Calculated properties

We ran one-shot HSE06 on r2SCAN+rVV10 orbitals and geometries on an unsupported 8-cation-layer ZrO2 (112) slab cleaved from the tetragonal P42/nmc phase (indexed on a 3.6 × 3.6 × 5.2 Å cell, 2×1 cell, bare) (remark: not checked against measurements) and found that its ΔE_bulk of the parent phase relative to the m-phase (P21/c) is 96.6 meV per cation. We ran r2SCAN on r2SCAN+rVV10 geometries on a free-standing (101) film of 16 cation layers cut from polar orthorhombic (Pca21) HfO2 (polar axis c, bare, faces named by its polarization as cut) (remark: not checked against measurements) and found that its ΔE_bulk of the parent phase relative to the m-phase (P21/c) is 61.7 meV per cation. When an isolated slab with 5 metal-atom layers built from bulk ferroelectric Pca21 Hf0.5Zr0.5O2 in the (111) orientation (polar axis c, Hf and Zr in alternate planes, with 1 H2O taken up on each face per 45 Å² cell) is calculated with r2SCAN+rVV10 (remark: not checked against measurements), the ΔE_bulk of the parent phase relative to the m-phase (P21/c) is 38.7 meV per cation.